First-principles data

HCl-dosed clean amorphous InGaZnO4, 6.0 HCl/nm², recoil ejection of GaCl from the surface, kick along the outward normal to the group GaCl as a whole with ligands that it shared with its neighbours, which has 4 Ga-O and 1 Cl-Zn bonds to the surface and whose Ga lies 3.52 Å below the highest atom, 1.16 nm² cell at 0 K, one trajectory after a recoil of 14.28 eV; r2SCAN molecular dynamics (remark: may be off, as the trajectory didn't conserve energy well; a learned potential made the glass); angle of departure from the surface normal as the recoiling GaCl2(OH) comes clear: 40 deg; translational kinetic energy of GaCl2(OH) parallel to the surface at the moment of escape: 0.51 eV; ro-vibrational KE of GaCl2(OH) upon detachment from the surface: 1.36 eV; Ek(slab) when the GaCl2(OH) gets clear of the surface: 3.50 eV; maximum substrate atom displacement at the moment of GaCl2(OH) escape: 1.75 Å
initially bare Al(111), then modified (added H: 29.0 per nm²), recoil ejection of Al from the surface, kick along the outward normal to the Al atom, which has 6 Al-H and 1 Al-Al bonds to the surface and lies 1.93 Å below the highest atom, 0.83 nm² cell at 0 K, one trajectory after a recoil of 6.317 eV; r2SCAN molecular dynamics; angle of departure from the surface normal as the recoiling AlH3 comes clear: 23 deg; translational kinetic energy of AlH3 parallel to the surface at the moment of escape: 0.02 eV; ro-vibrational KE of AlH3 upon detachment from the surface: 0.26 eV; Ek(slab) when the AlH3 gets clear of the surface: 1.25 eV; maximum substrate atom displacement at the moment of AlH3 escape: 1.95 Å